Relaxed structures from a DFT study of an adlayer of atomic F on Rh(100)

They can include metastable forms and reference structures, such as a clean host or a free molecule. Learned potentials proposed many of the starting structures, and made any amorphous part.

A slab (F9Rh80), relaxed in rev-vdW-DF2 with the first 48 atoms held:
89
Lattice="10.7803 0 0 0 10.7803 0 0 0 22.5" pbc="T T F"
Rh 0 0 6
Rh 2.695 0 6
Rh 5.39 0 6
Rh 8.085 0 6
Rh 0 2.695 6
Rh 2.695 2.695 6
Rh 5.39 2.695 6
Rh 8.085 2.695 6
Rh 0 5.39 6
Rh 2.695 5.39 6
Rh 5.39 5.39 6
Rh 8.085 5.39 6
Rh 0 8.085 6
Rh 2.695 8.085 6
Rh 5.39 8.085 6
Rh 8.085 8.085 6
Rh 1.347 1.347 7.906
Rh 4.043 1.347 7.906
Rh 6.738 1.347 7.906
Rh 9.433 1.347 7.906
Rh 1.347 4.043 7.906
Rh 4.043 4.043 7.906
Rh 6.738 4.043 7.906
Rh 9.433 4.043 7.906
Rh 1.347 6.738 7.906
Rh 4.043 6.738 7.906
Rh 6.738 6.738 7.906
Rh 9.433 6.738 7.906
Rh 1.347 9.433 7.906
Rh 4.043 9.433 7.906
Rh 6.738 9.433 7.906
Rh 9.433 9.433 7.906
Rh 0 0 9.811
Rh 2.695 0 9.811
Rh 5.39 0 9.811
Rh 8.085 0 9.811
Rh 0 2.695 9.811
Rh 2.695 2.695 9.811
Rh 5.39 2.695 9.811
Rh 8.085 2.695 9.811
Rh 0 5.39 9.811
Rh 2.695 5.39 9.811
Rh 5.39 5.39 9.811
Rh 8.085 5.39 9.811
Rh 0 8.085 9.811
Rh 2.695 8.085 9.811
Rh 5.39 8.085 9.811
Rh 8.085 8.085 9.811
Rh 4.043 1.345 11.692
Rh 9.433 1.348 11.693
Rh 1.344 1.352 11.748
Rh 6.741 1.352 11.748
Rh 1.369 4.029 11.748
Rh 6.717 4.029 11.748
Rh 4.043 4.062 11.736
Rh 9.433 4.064 11.712
Rh 1.361 6.733 11.703
Rh 6.725 6.732 11.704
Rh 9.433 6.737 11.742
Rh 4.042 9.402 11.725
Rh 9.433 9.406 11.723
Rh 1.343 9.457 11.72
Rh 6.742 9.457 11.721
Rh 4.043 6.73 11.78
Rh 0.047 0.004 13.586
Rh 2.65 0.006 13.585
Rh 5.436 0.003 13.583
Rh 8.039 0.005 13.588
Rh 0.038 2.683 13.588
Rh 2.638 2.668 13.592
Rh 5.448 2.667 13.591
Rh 8.047 2.683 13.59
Rh 2.642 5.388 13.649
Rh 5.441 5.389 13.648
Rh 8.168 5.401 13.574
Rh 10.697 5.404 13.575
Rh 2.731 8.11 13.586
Rh 5.354 8.109 13.587
Rh 8.135 8.083 13.589
Rh 10.73 8.083 13.59
F 4.041 2.718 15.107
F 9.432 2.762 15.131
F 1.341 8.136 15.129
F 6.742 8.134 15.13
F 4.043 10.703 15.124
F 9.433 10.711 15.122
F 1.187 5.241 15.166
F 6.897 5.239 15.163
F 4.042 5.601 15.154

A slab (F9Rh80), relaxed in rev-vdW-DF2 with the first 48 atoms held:
89
Lattice="10.7803 0 0 0 10.7803 0 0 0 22.5" pbc="T T F"
Rh 0 0 6
Rh 2.695 0 6
Rh 5.39 0 6
Rh 8.085 0 6
Rh 0 2.695 6
Rh 2.695 2.695 6
Rh 5.39 2.695 6
Rh 8.085 2.695 6
Rh 0 5.39 6
Rh 2.695 5.39 6
Rh 5.39 5.39 6
Rh 8.085 5.39 6
Rh 0 8.085 6
Rh 2.695 8.085 6
Rh 5.39 8.085 6
Rh 8.085 8.085 6
Rh 1.347 1.347 7.906
Rh 4.043 1.347 7.906
Rh 6.738 1.347 7.906
Rh 9.433 1.347 7.906
Rh 1.347 4.043 7.906
Rh 4.043 4.043 7.906
Rh 6.738 4.043 7.906
Rh 9.433 4.043 7.906
Rh 1.347 6.738 7.906
Rh 4.043 6.738 7.906
Rh 6.738 6.738 7.906
Rh 9.433 6.738 7.906
Rh 1.347 9.433 7.906
Rh 4.043 9.433 7.906
Rh 6.738 9.433 7.906
Rh 9.433 9.433 7.906
Rh 0 0 9.811
Rh 2.695 0 9.811
Rh 5.39 0 9.811
Rh 8.085 0 9.811
Rh 0 2.695 9.811
Rh 2.695 2.695 9.811
Rh 5.39 2.695 9.811
Rh 8.085 2.695 9.811
Rh 0 5.39 9.811
Rh 2.695 5.39 9.811
Rh 5.39 5.39 9.811
Rh 8.085 5.39 9.811
Rh 0 8.085 9.811
Rh 2.695 8.085 9.811
Rh 5.39 8.085 9.811
Rh 8.085 8.085 9.811
Rh 4.043 1.327 11.714
Rh 9.433 1.325 11.714
Rh 1.351 1.365 11.723
Rh 6.734 1.365 11.723
Rh 1.351 4.025 11.723
Rh 6.734 4.025 11.723
Rh 4.043 4.063 11.714
Rh 9.433 4.065 11.714
Rh 1.331 6.741 11.716
Rh 4.043 6.739 11.74
Rh 6.755 6.741 11.716
Rh 1.331 9.43 11.716
Rh 4.043 9.431 11.74
Rh 6.755 9.43 11.716
Rh 9.433 6.743 11.767
Rh 9.433 9.427 11.767
Rh 2.747 0.005 13.59
Rh 5.339 0.005 13.59
Rh 8.127 0.025 13.59
Rh 10.738 0.025 13.59
Rh 0.038 2.695 13.58
Rh 2.655 2.695 13.583
Rh 5.43 2.695 13.583
Rh 8.047 2.695 13.58
Rh 2.747 5.385 13.59
Rh 5.339 5.385 13.59
Rh 8.127 5.365 13.59
Rh 10.738 5.365 13.59
Rh 2.78 8.085 13.571
Rh 5.305 8.085 13.571
Rh 0.04 8.085 13.651
Rh 8.045 8.085 13.651
F 1.352 0.09 15.124
F 6.733 0.09 15.124
F 4.043 2.695 15.138
F 9.433 2.696 15.14
F 1.352 5.302 15.124
F 6.734 5.302 15.124
F 1.5 8.085 15.148
F 6.585 8.085 15.148
F 9.433 8.083 15.187

A slab (F9Rh80), relaxed in rev-vdW-DF2 with the first 48 atoms held:
89
Lattice="10.7803 0 0 0 10.7803 0 0 0 22.5" pbc="T T F"
Rh 0 0 6
Rh 2.695 0 6
Rh 5.39 0 6
Rh 8.085 0 6
Rh 0 2.695 6
Rh 2.695 2.695 6
Rh 5.39 2.695 6
Rh 8.085 2.695 6
Rh 0 5.39 6
Rh 2.695 5.39 6
Rh 5.39 5.39 6
Rh 8.085 5.39 6
Rh 0 8.085 6
Rh 2.695 8.085 6
Rh 5.39 8.085 6
Rh 8.085 8.085 6
Rh 1.347 1.347 7.906
Rh 4.043 1.347 7.906
Rh 6.738 1.347 7.906
Rh 9.433 1.347 7.906
Rh 1.347 4.043 7.906
Rh 4.043 4.043 7.906
Rh 6.738 4.043 7.906
Rh 9.433 4.043 7.906
Rh 1.347 6.738 7.906
Rh 4.043 6.738 7.906
Rh 6.738 6.738 7.906
Rh 9.433 6.738 7.906
Rh 1.347 9.433 7.906
Rh 4.043 9.433 7.906
Rh 6.738 9.433 7.906
Rh 9.433 9.433 7.906
Rh 0 0 9.811
Rh 2.695 0 9.811
Rh 5.39 0 9.811
Rh 8.085 0 9.811
Rh 0 2.695 9.811
Rh 2.695 2.695 9.811
Rh 5.39 2.695 9.811
Rh 8.085 2.695 9.811
Rh 0 5.39 9.811
Rh 2.695 5.39 9.811
Rh 5.39 5.39 9.811
Rh 8.085 5.39 9.811
Rh 0 8.085 9.811
Rh 2.695 8.085 9.811
Rh 5.39 8.085 9.811
Rh 8.085 8.085 9.811
Rh 4.043 1.348 11.688
Rh 6.743 1.349 11.748
Rh 9.437 1.349 11.694
Rh 6.728 4.022 11.733
Rh 4.046 4.059 11.725
Rh 9.436 4.065 11.719
Rh 1.338 6.739 11.691
Rh 6.743 6.739 11.685
Rh 9.431 6.738 11.746
Rh 4.047 9.417 11.725
Rh 9.437 9.412 11.719
Rh 6.729 9.455 11.732
Rh 1.346 1.348 11.753
Rh 1.371 4.038 11.759
Rh 4.046 6.738 11.769
Rh 1.372 9.438 11.759
Rh 0.043 0.016 13.591
Rh 2.652 0.026 13.594
Rh 5.443 0.024 13.59
Rh 8.043 0.013 13.589
Rh 0.042 2.683 13.591
Rh 2.652 2.671 13.594
Rh 5.443 2.675 13.59
Rh 8.043 2.685 13.589
Rh 2.706 5.357 13.616
Rh 5.399 5.365 13.579
Rh 8.142 5.401 13.588
Rh 10.7 5.402 13.591
Rh 2.708 8.119 13.617
Rh 5.4 8.114 13.578
Rh 8.142 8.077 13.588
Rh 10.7 8.076 13.591
F 3.762 6.734 14.965
F 4.051 2.766 15.128
F 9.43 2.777 15.13
F 1.257 5.22 15.135
F 6.785 5.282 15.14
F 6.785 8.194 15.14
F 1.258 8.258 15.134
F 4.052 10.711 15.128
F 9.431 10.704 15.129

A slab (F9Rh80), relaxed in rev-vdW-DF2 with the first 48 atoms held:
89
Lattice="10.7803 0 0 0 10.7803 0 0 0 22.5" pbc="T T F"
Rh 0 0 6
Rh 2.695 0 6
Rh 5.39 0 6
Rh 8.085 0 6
Rh 0 2.695 6
Rh 2.695 2.695 6
Rh 5.39 2.695 6
Rh 8.085 2.695 6
Rh 0 5.39 6
Rh 2.695 5.39 6
Rh 5.39 5.39 6
Rh 8.085 5.39 6
Rh 0 8.085 6
Rh 2.695 8.085 6
Rh 5.39 8.085 6
Rh 8.085 8.085 6
Rh 1.347 1.347 7.906
Rh 4.043 1.347 7.906
Rh 6.738 1.347 7.906
Rh 9.433 1.347 7.906
Rh 1.347 4.043 7.906
Rh 4.043 4.043 7.906
Rh 6.738 4.043 7.906
Rh 9.433 4.043 7.906
Rh 1.347 6.738 7.906
Rh 4.043 6.738 7.906
Rh 6.738 6.738 7.906
Rh 9.433 6.738 7.906
Rh 1.347 9.433 7.906
Rh 4.043 9.433 7.906
Rh 6.738 9.433 7.906
Rh 9.433 9.433 7.906
Rh 0 0 9.811
Rh 2.695 0 9.811
Rh 5.39 0 9.811
Rh 8.085 0 9.811
Rh 0 2.695 9.811
Rh 2.695 2.695 9.811
Rh 5.39 2.695 9.811
Rh 8.085 2.695 9.811
Rh 0 5.39 9.811
Rh 2.695 5.39 9.811
Rh 5.39 5.39 9.811
Rh 8.085 5.39 9.811
Rh 0 8.085 9.811
Rh 2.695 8.085 9.811
Rh 5.39 8.085 9.811
Rh 8.085 8.085 9.811
Rh 4.06 1.339 11.739
Rh 9.415 1.339 11.739
Rh 1.348 1.36 11.71
Rh 6.738 1.363 11.745
Rh 1.348 4.029 11.71
Rh 6.738 4.027 11.745
Rh 4.06 4.051 11.739
Rh 9.415 4.051 11.739
Rh 4.038 6.718 11.717
Rh 9.437 6.718 11.717
Rh 1.348 6.753 11.719
Rh 6.738 6.753 11.721
Rh 1.348 9.417 11.718
Rh 6.738 9.416 11.72
Rh 4.038 9.452 11.716
Rh 9.437 9.452 11.716
Rh 0.086 2.695 13.575
Rh 2.609 2.695 13.575
Rh 5.324 2.695 13.645
Rh 8.151 2.695 13.645
Rh 2.732 5.395 13.589
Rh 5.335 5.416 13.592
Rh 8.14 5.416 13.592
Rh 10.743 5.395 13.589
Rh 0.045 8.085 13.587
Rh 2.65 8.085 13.587
Rh 5.427 8.085 13.58
Rh 8.049 8.085 13.58
Rh 2.732 10.775 13.589
Rh 5.335 10.754 13.592
Rh 8.14 10.754 13.591
Rh 10.743 10.775 13.589
F 6.738 2.696 15.136
F 1.348 5.397 15.145
F 6.738 5.484 15.118
F 4.041 8.085 15.139
F 9.435 8.085 15.139
F 6.738 10.689 15.119
F 1.347 10.775 15.145
F 3.872 2.691 15.183
F 9.603 2.692 15.183

A slab (F12Rh80), relaxed in rev-vdW-DF2 with the first 48 atoms held:
92
Lattice="10.7803 0 0 0 10.7803 0 0 0 22.5" pbc="T T F"
Rh 0 0 6
Rh 2.695 0 6
Rh 5.39 0 6
Rh 8.085 0 6
Rh 0 2.695 6
Rh 2.695 2.695 6
Rh 5.39 2.695 6
Rh 8.085 2.695 6
Rh 0 5.39 6
Rh 2.695 5.39 6
Rh 5.39 5.39 6
Rh 8.085 5.39 6
Rh 0 8.085 6
Rh 2.695 8.085 6
Rh 5.39 8.085 6
Rh 8.085 8.085 6
Rh 1.347 1.347 7.906
Rh 4.043 1.347 7.906
Rh 6.738 1.347 7.906
Rh 9.433 1.347 7.906
Rh 1.347 4.043 7.906
Rh 4.043 4.043 7.906
Rh 6.738 4.043 7.906
Rh 9.433 4.043 7.906
Rh 1.347 6.738 7.906
Rh 4.043 6.738 7.906
Rh 6.738 6.738 7.906
Rh 9.433 6.738 7.906
Rh 1.347 9.433 7.906
Rh 4.043 9.433 7.906
Rh 6.738 9.433 7.906
Rh 9.433 9.433 7.906
Rh 0 0 9.811
Rh 2.695 0 9.811
Rh 5.39 0 9.811
Rh 8.085 0 9.811
Rh 0 2.695 9.811
Rh 2.695 2.695 9.811
Rh 5.39 2.695 9.811
Rh 8.085 2.695 9.811
Rh 0 5.39 9.811
Rh 2.695 5.39 9.811
Rh 5.39 5.39 9.811
Rh 8.085 5.39 9.811
Rh 0 8.085 9.811
Rh 2.695 8.085 9.811
Rh 5.39 8.085 9.811
Rh 8.085 8.085 9.811
Rh 1.371 1.339 11.713
Rh 6.717 1.336 11.742
Rh 4.064 1.358 11.742
Rh 9.409 1.355 11.713
Rh 4.022 4.031 11.742
Rh 9.456 4.034 11.713
Rh 1.369 4.053 11.742
Rh 6.714 4.051 11.713
Rh 1.326 6.727 11.742
Rh 4.019 6.745 11.713
Rh 6.761 6.729 11.713
Rh 9.454 6.748 11.742
Rh 1.324 9.441 11.713
Rh 4.066 9.424 11.713
Rh 6.759 9.444 11.742
Rh 9.412 9.421 11.742
Rh 0.086 0.016 13.563
Rh 8.14 0.022 13.639
Rh 2.641 2.672 13.639
Rh 5.444 2.717 13.639
Rh 8.171 2.712 13.563
Rh 10.695 2.678 13.563
Rh 2.75 5.412 13.639
Rh 5.476 5.406 13.563
Rh 8 5.372 13.563
Rh 10.726 5.367 13.639
Rh 0.054 8.107 13.639
Rh 2.781 8.102 13.563
Rh 5.305 8.068 13.563
Rh 8.031 8.062 13.639
Rh 2.61 10.763 13.563
Rh 5.336 10.757 13.639
F 9.594 0.101 15.149
F 1.187 2.593 15.149
F 4.042 2.695 15.136
F 6.898 2.791 15.149
F 9.272 5.292 15.149
F 1.348 5.386 15.136
F 4.203 5.49 15.149
F 6.577 7.983 15.149
F 9.432 8.086 15.136
F 1.508 8.182 15.149
F 3.882 10.683 15.149
F 6.738 10.775 15.136

A slab (F12Rh80), relaxed in rev-vdW-DF2 with the first 48 atoms held:
92
Lattice="10.7803 0 0 0 10.7803 0 0 0 22.5" pbc="T T F"
Rh 0 0 6
Rh 2.695 0 6
Rh 5.39 0 6
Rh 8.085 0 6
Rh 0 2.695 6
Rh 2.695 2.695 6
Rh 5.39 2.695 6
Rh 8.085 2.695 6
Rh 0 5.39 6
Rh 2.695 5.39 6
Rh 5.39 5.39 6
Rh 8.085 5.39 6
Rh 0 8.085 6
Rh 2.695 8.085 6
Rh 5.39 8.085 6
Rh 8.085 8.085 6
Rh 1.347 1.347 7.906
Rh 4.043 1.347 7.906
Rh 6.738 1.347 7.906
Rh 9.433 1.347 7.906
Rh 1.347 4.043 7.906
Rh 4.043 4.043 7.906
Rh 6.738 4.043 7.906
Rh 9.433 4.043 7.906
Rh 1.347 6.738 7.906
Rh 4.043 6.738 7.906
Rh 6.738 6.738 7.906
Rh 9.433 6.738 7.906
Rh 1.347 9.433 7.906
Rh 4.043 9.433 7.906
Rh 6.738 9.433 7.906
Rh 9.433 9.433 7.906
Rh 0 0 9.811
Rh 2.695 0 9.811
Rh 5.39 0 9.811
Rh 8.085 0 9.811
Rh 0 2.695 9.811
Rh 2.695 2.695 9.811
Rh 5.39 2.695 9.811
Rh 8.085 2.695 9.811
Rh 0 5.39 9.811
Rh 2.695 5.39 9.811
Rh 5.39 5.39 9.811
Rh 8.085 5.39 9.811
Rh 0 8.085 9.811
Rh 2.695 8.085 9.811
Rh 5.39 8.085 9.811
Rh 8.085 8.085 9.811
Rh 1.316 1.349 11.712
Rh 4.043 1.347 11.717
Rh 6.769 1.346 11.713
Rh 4.067 4.034 11.716
Rh 9.408 4.029 11.747
Rh 1.332 4.054 11.714
Rh 6.75 4.053 11.739
Rh 1.357 6.743 11.744
Rh 4.043 6.738 11.706
Rh 6.729 6.732 11.744
Rh 9.433 6.737 11.71
Rh 1.335 9.423 11.739
Rh 4.018 9.442 11.716
Rh 6.753 9.421 11.714
Rh 9.457 9.446 11.747
Rh 9.433 1.347 11.781
Rh 2.793 0.022 13.569
Rh 5.305 0.005 13.562
Rh 0.074 2.716 13.636
Rh 2.78 2.69 13.563
Rh 5.293 2.673 13.569
Rh 8.027 2.697 13.635
Rh 0.095 5.392 13.564
Rh 2.623 5.376 13.559
Rh 5.338 5.393 13.646
Rh 8.112 5.41 13.638
Rh 2.747 8.083 13.646
Rh 5.462 8.099 13.559
Rh 7.99 8.083 13.564
Rh 10.754 8.066 13.638
Rh 0.058 10.778 13.635
Rh 8.011 10.76 13.636
F 9.427 0.003 15.118
F 6.577 2.707 15.139
F 9.438 2.693 15.118
F 9.583 5.39 15.12
F 9.282 8.087 15.12
F 1.508 10.766 15.139
F 1.518 2.798 15.158
F 3.886 5.304 15.154
F 6.729 5.522 15.16
F 1.357 7.951 15.16
F 4.199 8.174 15.154
F 6.567 10.675 15.158

A slab (F12Rh80), relaxed in rev-vdW-DF2 with the first 48 atoms held:
92
Lattice="10.7803 0 0 0 10.7803 0 0 0 22.5" pbc="T T F"
Rh 0 0 6
Rh 2.695 0 6
Rh 5.39 0 6
Rh 8.085 0 6
Rh 0 2.695 6
Rh 2.695 2.695 6
Rh 5.39 2.695 6
Rh 8.085 2.695 6
Rh 0 5.39 6
Rh 2.695 5.39 6
Rh 5.39 5.39 6
Rh 8.085 5.39 6
Rh 0 8.085 6
Rh 2.695 8.085 6
Rh 5.39 8.085 6
Rh 8.085 8.085 6
Rh 1.347 1.347 7.906
Rh 4.043 1.347 7.906
Rh 6.738 1.347 7.906
Rh 9.433 1.347 7.906
Rh 1.347 4.043 7.906
Rh 4.043 4.043 7.906
Rh 6.738 4.043 7.906
Rh 9.433 4.043 7.906
Rh 1.347 6.738 7.906
Rh 4.043 6.738 7.906
Rh 6.738 6.738 7.906
Rh 9.433 6.738 7.906
Rh 1.347 9.433 7.906
Rh 4.043 9.433 7.906
Rh 6.738 9.433 7.906
Rh 9.433 9.433 7.906
Rh 0 0 9.811
Rh 2.695 0 9.811
Rh 5.39 0 9.811
Rh 8.085 0 9.811
Rh 0 2.695 9.811
Rh 2.695 2.695 9.811
Rh 5.39 2.695 9.811
Rh 8.085 2.695 9.811
Rh 0 5.39 9.811
Rh 2.695 5.39 9.811
Rh 5.39 5.39 9.811
Rh 8.085 5.39 9.811
Rh 0 8.085 9.811
Rh 2.695 8.085 9.811
Rh 5.39 8.085 9.811
Rh 8.085 8.085 9.811
Rh 1.347 1.322 11.718
Rh 4.043 1.321 11.718
Rh 6.737 1.322 11.718
Rh 9.433 1.322 11.718
Rh 1.348 4.043 11.713
Rh 4.042 4.043 11.712
Rh 6.737 4.043 11.713
Rh 9.433 4.043 11.713
Rh 1.347 6.764 11.718
Rh 4.042 6.764 11.718
Rh 6.737 6.764 11.718
Rh 9.433 6.764 11.718
Rh 1.348 9.433 11.769
Rh 4.043 9.433 11.769
Rh 6.737 9.433 11.769
Rh 9.433 9.433 11.769
Rh 0 0.06 13.634
Rh 2.695 0.061 13.635
Rh 5.39 0.06 13.634
Rh 8.085 0.06 13.635
Rh 0 2.791 13.565
Rh 2.695 2.791 13.566
Rh 5.39 2.791 13.566
Rh 8.085 2.791 13.566
Rh 0 5.294 13.565
Rh 2.695 5.294 13.566
Rh 5.391 5.294 13.566
Rh 8.085 5.294 13.565
Rh 0 8.025 13.635
Rh 2.695 8.025 13.635
Rh 5.39 8.025 13.634
Rh 8.085 8.025 13.635
F 0.001 1.509 15.133
F 2.696 1.509 15.133
F 5.39 1.509 15.133
F 8.085 1.509 15.133
F -0.001 6.575 15.133
F 2.694 6.577 15.133
F 5.391 6.577 15.133
F 8.086 6.576 15.133
F 0 9.433 15.124
F 2.695 9.433 15.125
F 5.39 9.432 15.125
F 8.085 9.433 15.125

A slab (F12Rh80), relaxed in rev-vdW-DF2 with the first 48 atoms held:
92
Lattice="10.7803 0 0 0 10.7803 0 0 0 22.5" pbc="T T F"
Rh 0 0 6
Rh 2.695 0 6
Rh 5.39 0 6
Rh 8.085 0 6
Rh 0 2.695 6
Rh 2.695 2.695 6
Rh 5.39 2.695 6
Rh 8.085 2.695 6
Rh 0 5.39 6
Rh 2.695 5.39 6
Rh 5.39 5.39 6
Rh 8.085 5.39 6
Rh 0 8.085 6
Rh 2.695 8.085 6
Rh 5.39 8.085 6
Rh 8.085 8.085 6
Rh 1.347 1.347 7.906
Rh 4.043 1.347 7.906
Rh 6.738 1.347 7.906
Rh 9.433 1.347 7.906
Rh 1.347 4.043 7.906
Rh 4.043 4.043 7.906
Rh 6.738 4.043 7.906
Rh 9.433 4.043 7.906
Rh 1.347 6.738 7.906
Rh 4.043 6.738 7.906
Rh 6.738 6.738 7.906
Rh 9.433 6.738 7.906
Rh 1.347 9.433 7.906
Rh 4.043 9.433 7.906
Rh 6.738 9.433 7.906
Rh 9.433 9.433 7.906
Rh 0 0 9.811
Rh 2.695 0 9.811
Rh 5.39 0 9.811
Rh 8.085 0 9.811
Rh 0 2.695 9.811
Rh 2.695 2.695 9.811
Rh 5.39 2.695 9.811
Rh 8.085 2.695 9.811
Rh 0 5.39 9.811
Rh 2.695 5.39 9.811
Rh 5.39 5.39 9.811
Rh 8.085 5.39 9.811
Rh 0 8.085 9.811
Rh 2.695 8.085 9.811
Rh 5.39 8.085 9.811
Rh 8.085 8.085 9.811
Rh 4.043 1.342 11.688
Rh 9.433 1.343 11.685
Rh 1.379 4.056 11.722
Rh 6.706 4.056 11.722
Rh 1.342 6.746 11.704
Rh 6.743 6.746 11.704
Rh 9.433 6.731 11.748
Rh 1.324 9.45 11.725
Rh 4.043 9.408 11.689
Rh 6.761 9.45 11.725
Rh 9.433 9.411 11.719
Rh 1.344 1.363 11.765
Rh 6.741 1.363 11.765
Rh 4.043 4.019 11.782
Rh 9.433 4.025 11.756
Rh 4.043 6.716 11.751
Rh 2.676 2.678 13.63
Rh 5.41 2.678 13.63
Rh 8.097 2.689 13.622
Rh 10.768 2.689 13.622
Rh 2.656 5.42 13.643
Rh 5.429 5.42 13.643
Rh 8.16 5.409 13.565
Rh 10.706 5.409 13.565
Rh 0.043 8.087 13.639
Rh 2.775 8.107 13.558
Rh 5.31 8.108 13.558
Rh 8.042 8.087 13.639
Rh 2.665 10.748 13.575
Rh 5.42 10.749 13.575
Rh 0.049 10.766 13.581
Rh 8.037 10.766 13.581
F 9.433 0.048 15.102
F 1.324 2.163 15.123
F 6.761 2.164 15.123
F 4.043 2.938 15.136
F 9.433 3.16 15.136
F 1.205 5.26 15.143
F 6.88 5.259 15.143
F 4.042 5.7 15.147
F 1.502 8.161 15.148
F 6.583 8.161 15.148
F 4.043 10.754 15.123
F 9.433 7.993 15.158

A slab (F16Rh80), relaxed in rev-vdW-DF2 with the first 48 atoms held:
96
Lattice="10.7803 0 0 0 10.7803 0 0 0 22.5" pbc="T T F"
Rh 0 0 6
Rh 2.695 0 6
Rh 5.39 0 6
Rh 8.085 0 6
Rh 0 2.695 6
Rh 2.695 2.695 6
Rh 5.39 2.695 6
Rh 8.085 2.695 6
Rh 0 5.39 6
Rh 2.695 5.39 6
Rh 5.39 5.39 6
Rh 8.085 5.39 6
Rh 0 8.085 6
Rh 2.695 8.085 6
Rh 5.39 8.085 6
Rh 8.085 8.085 6
Rh 1.347 1.347 7.906
Rh 4.043 1.347 7.906
Rh 6.738 1.347 7.906
Rh 9.433 1.347 7.906
Rh 1.347 4.043 7.906
Rh 4.043 4.043 7.906
Rh 6.738 4.043 7.906
Rh 9.433 4.043 7.906
Rh 1.347 6.738 7.906
Rh 4.043 6.738 7.906
Rh 6.738 6.738 7.906
Rh 9.433 6.738 7.906
Rh 1.347 9.433 7.906
Rh 4.043 9.433 7.906
Rh 6.738 9.433 7.906
Rh 9.433 9.433 7.906
Rh 0 0 9.811
Rh 2.695 0 9.811
Rh 5.39 0 9.811
Rh 8.085 0 9.811
Rh 0 2.695 9.811
Rh 2.695 2.695 9.811
Rh 5.39 2.695 9.811
Rh 8.085 2.695 9.811
Rh 0 5.39 9.811
Rh 2.695 5.39 9.811
Rh 5.39 5.39 9.811
Rh 8.085 5.39 9.811
Rh 0 8.085 9.811
Rh 2.695 8.085 9.811
Rh 5.39 8.085 9.811
Rh 8.085 8.085 9.811
Rh 4.043 1.305 11.727
Rh 9.433 1.305 11.727
Rh 1.347 1.39 11.727
Rh 6.737 1.39 11.727
Rh 4.042 4 11.727
Rh 9.433 4 11.727
Rh 1.347 4.085 11.727
Rh 6.738 4.085 11.727
Rh 4.043 6.695 11.727
Rh 9.433 6.695 11.727
Rh 1.347 6.78 11.727
Rh 6.737 6.78 11.727
Rh 4.043 9.39 11.727
Rh 9.433 9.39 11.727
Rh 1.347 9.476 11.727
Rh 6.737 9.476 11.727
Rh 0 0 13.61
Rh 2.695 0 13.61
Rh 5.39 0 13.61
Rh 8.085 0 13.61
Rh 0 2.696 13.61
Rh 2.695 2.695 13.61
Rh 5.39 2.696 13.61
Rh 8.085 2.695 13.61
Rh -0.001 5.391 13.61
Rh 2.695 5.39 13.61
Rh 5.389 5.391 13.61
Rh 8.085 5.39 13.61
Rh 0 8.086 13.61
Rh 2.695 8.085 13.61
Rh 5.39 8.086 13.61
Rh 8.085 8.085 13.61
F 4.042 0.354 15.111
F 9.432 0.354 15.111
F 1.347 2.341 15.111
F 6.737 2.341 15.111
F 4.042 3.049 15.111
F 9.432 3.049 15.111
F 1.347 5.037 15.111
F 6.737 5.037 15.11
F 4.042 5.745 15.111
F 9.432 5.745 15.111
F 1.347 7.732 15.111
F 6.737 7.732 15.111
F 4.042 8.439 15.111
F 9.432 8.44 15.111
F 1.347 10.427 15.111
F 6.737 10.427 15.111

A slab (F16Rh80), relaxed in rev-vdW-DF2 with the first 48 atoms held:
96
Lattice="10.7803 0 0 0 10.7803 0 0 0 22.5" pbc="T T F"
Rh 0 0 6
Rh 2.695 0 6
Rh 5.39 0 6
Rh 8.085 0 6
Rh 0 2.695 6
Rh 2.695 2.695 6
Rh 5.39 2.695 6
Rh 8.085 2.695 6
Rh 0 5.39 6
Rh 2.695 5.39 6
Rh 5.39 5.39 6
Rh 8.085 5.39 6
Rh 0 8.085 6
Rh 2.695 8.085 6
Rh 5.39 8.085 6
Rh 8.085 8.085 6
Rh 1.347 1.347 7.906
Rh 4.043 1.347 7.906
Rh 6.738 1.347 7.906
Rh 9.433 1.347 7.906
Rh 1.347 4.043 7.906
Rh 4.043 4.043 7.906
Rh 6.738 4.043 7.906
Rh 9.433 4.043 7.906
Rh 1.347 6.738 7.906
Rh 4.043 6.738 7.906
Rh 6.738 6.738 7.906
Rh 9.433 6.738 7.906
Rh 1.347 9.433 7.906
Rh 4.043 9.433 7.906
Rh 6.738 9.433 7.906
Rh 9.433 9.433 7.906
Rh 0 0 9.811
Rh 2.695 0 9.811
Rh 5.39 0 9.811
Rh 8.085 0 9.811
Rh 0 2.695 9.811
Rh 2.695 2.695 9.811
Rh 5.39 2.695 9.811
Rh 8.085 2.695 9.811
Rh 0 5.39 9.811
Rh 2.695 5.39 9.811
Rh 5.39 5.39 9.811
Rh 8.085 5.39 9.811
Rh 0 8.085 9.811
Rh 2.695 8.085 9.811
Rh 5.39 8.085 9.811
Rh 8.085 8.085 9.811
Rh 4.043 1.304 11.727
Rh 9.433 1.305 11.726
Rh 1.347 1.391 11.727
Rh 6.738 1.391 11.727
Rh 4.043 4.001 11.727
Rh 9.432 4.001 11.726
Rh 1.348 4.084 11.727
Rh 6.738 4.085 11.726
Rh 4.043 6.695 11.726
Rh 9.433 6.694 11.727
Rh 1.347 6.781 11.727
Rh 6.737 6.781 11.727
Rh 4.042 9.391 11.726
Rh 9.433 9.391 11.727
Rh 1.348 9.475 11.726
Rh 6.738 9.474 11.727
Rh 0.001 0.001 13.61
Rh 2.694 0 13.61
Rh 5.391 0 13.613
Rh 8.085 0.001 13.613
Rh -0.001 2.695 13.61
Rh 2.696 2.695 13.613
Rh 5.39 2.696 13.613
Rh 8.086 2.696 13.61
Rh 0.001 5.39 13.613
Rh 2.694 5.391 13.613
Rh 5.391 5.391 13.61
Rh 8.084 5.39 13.61
Rh -0.001 8.086 13.613
Rh 2.696 8.086 13.61
Rh 5.39 8.085 13.61
Rh 8.086 8.085 13.613
F 4.043 0.352 15.112
F 9.433 0.35 15.113
F 1.348 2.347 15.113
F 6.737 2.345 15.113
F 4.043 3.045 15.115
F 9.433 3.046 15.113
F 1.347 5.04 15.115
F 6.738 5.041 15.113
F 4.042 5.74 15.112
F 9.433 5.743 15.112
F 1.347 7.734 15.112
F 6.738 7.737 15.112
F 4.043 8.436 15.113
F 9.433 8.436 15.115
F 1.348 10.431 15.112
F 6.738 10.431 15.115
